r2SCAN with a full core hole run on amorphous gallium-zinc oxide (5:1 Ga:Zn), O atom (neighbours Ga at 1.83 Å (which has 4 O), Ga at 1.89 Å (5 O), Ga at 1.98 Å (5 O)), defect-free, quenched sample 1, rearranged to a lower form, 1 eV broadening, energy scale calibrated to ZnO's measured peak (remark: such values missed their lab check; a learned potential made the glass) finished: O K-edge absorption onset at a cross section of 0.25 Mb = 533.05 eV, O K-edge XAS centroid (528–548 eV) = 538.88 eV, energy position of peak 1 of 3 in the O K-edge X-ray absorption near-edge structure = 534.8 eV, O K-edge photoabsorption peak location (no. 2 of 3) = 536.9 eV, position of the 3rd of 3 oxygen K-edge X-ray absorption peaks = 540.5 eV
r2SCAN+rVV10 run on HfO2 (polar orthorhombic Pca2₁) doped with Y on 6.25% of the cation sublattice and charge-balanced by vacancies on 1.56% of O sites, (111) film at -2% biaxial strain, one quasi-random Hf30Y2O63 cell, uniform polarization reversal with the polar and spacer layers swapping roles (remark: not checked against measurements) finished: ferroelectric switching barrier = 60.3 meV per formula unit, energy of the switched state referenced to the as-built state, dopants staying on the same sites = 17.8 meV per formula unit, half the switched polarization along c = 53.1 μC/cm², out-of-plane spontaneous polarization = 31.6 μC/cm²
r²SCAN run on amorphous indium-gallium oxide (1:2 In:Ga), In atom (bonded to 6 O; to 7 O without the defect; 2.38 Å from the defect) at an O vacancy (charge +2; the missing O was bonded to 2 In and 2 Ga; nearest metals Ga at 2.3 Å, In at 2.4 Å, Ga at 2.4 Å, In at 2.4 Å and Ga at 3.3 Å) (remark: not checked against measurements; a learned potential made the glass; without the cell's charged background, about 0.2 eV higher per unit of positive charge; with the core hole its sign may differ) finished: In 1s binding energy shift in the initial-state approximation, relative to the In mean in the pristine film = -0.12 eV, change in the atom's initial-state In 1s binding energy on introducing the defect = -0.01 eV
HSE06 on r2SCAN geometries run on InGaZnO4 in the amorphous state, Ga atom (bonded to 4 O; 3.63 Å from the defect) at an O vacancy with one H 2.3 Å away (charge -1; as H on metal; the missing O was bonded to 1 In and 2 Ga; the metals nearest to the vacant site are Ga at 1.5 Å, Zn at 1.6 Å, Zn at 2.3 Å, Ga at 2.5 Å and Ga at 3.0 Å) (remark: such values missed their lab check; a learned potential made the glass; metals trap two of the electrons, and in HSE06 such forms are almost never as stable as charge +1) finished: C_Q (e²qQ/h) of ⁷¹Ga = 16.9 MHz
HSE06 run on monoclinic ZrO2 [P21/c], Al on Zr's site next to Cl on O's site, charge -1, spin 1/2, on the O site with 3 Zr at a mean 2.09 Å, about C1 symmetry, nucleus: Zr with 7 O at 2.05 to 2.31 Å, 5.65 Å from the atom with the most spin (remark: hardly checked against measurements for such a metal; much of the isotropic part may be the PAW potential's error; the isotropic part is numerically unsure by about 3 MHz; the orbital term is left out, and may be large; the isotropic part lacks core polarization) finished: ⁹¹Zr isotropic hyperfine coupling constant = -6.38 MHz
r2SCAN with a full core hole run on amorphous In-Zn oxide (In:Zn = 5:1), O atom (neighbours In at 2.07 Å (which has 5 O), In at 2.10 Å (5 O), In at 2.12 Å (6 O), Zn at 2.19 Å (4 O)), defect-free, quenched sample 4, 1 eV broadening, energy scale calibrated to ZnO's measured peak (remark: such values missed their lab check; a learned potential made the glass) finished: O K-edge absorption onset at a cross section of 0.25 Mb = 531.81 eV, O K-edge XAS centroid (528–548 eV) = 538.61 eV, energy position of peak 1 of 2 in the O K-edge X-ray absorption near-edge structure = 533.7 eV, O K-edge photoabsorption peak location (no. 2 of 2) = 539.3 eV
HSE06 + a hydrogenic model with r2SCAN's band mass run on MgZnO2 [Pmc21], B on O's site, an ordered alloy, on the 2a site with 2 Mg + 2 Zn neighbours at a mean 1.98 Å (remark: the host's gap may be too narrow) finished: E(+1/0) - E_VBM = 3.78 eV, E_CBM - E(+1/0) = 0.08 eV
a mean-field microkinetic model on rev-vdW-DF2 (worse than guessing on published processes) run on Ir-on-Ir(211) thermal ALD with an Ir(EtCp)(1,3-cyclohexadiene) half-cycle followed by the N2H4 half-cycle, doses: 10 Pa for 2 s then 100 Pa for 10 s, with 5 s purges, chd: 1,3-cyclohexadiene (remark: this model missed its lab check; every site acts as a step edge in the model; the precursor already loosens a ligand as it lands; the model has no sink for the precursor's carbon, so any that stays limits growth; by-products leave only because the model's crowding weakens their binding; self-limited growth, with solid C favoured) finished: net per-cycle Ir growth at 300 °C = 0.37 atoms/nm²